DFT results

[r²SCAN ΔSCF] m-HfO2(010) with TiN(001) top and bottom electrodes, Ti atom (bonded to 1 H at 1.85 Å and 5 N at 2.01 to 2.18 Å; bonded to the added H; in the electrode's outer plane) at interstitial H (1.7 Å into the monoclinic HfO2(010) from the electrode's outer plane) in a stack (remark: atoms' shifts narrowly missed their lab check; one small model of the interface; the stack has a lower, rebuilt form; includes a wider rearrangement of the stack; atoms move off their sites): defect-induced shift in the Ti 2p binding energy of the same atom = -0.15 eV